{"compound": "reaction Ru(EtCp)(dmpd)* + O* → Ru(dmpd)* + cyclo[C(CH2CH3)(O)CHCHCHCH]* on Ru(0001) precovered with 7.5 O per nm²", "system": "1.59 nm² cell, dmpd: 2,4-dimethylpentadienyl", "method": "optB88-vdW//rev-vdW-DF2", "remark": "the same calculation in rev-vdW-DF2 missed its lab check on clean surfaces' barriers; the path may rise further; only an estimate, as no saddle converged", "barrier height from the separately adsorbed reactants [eV]": 2.45}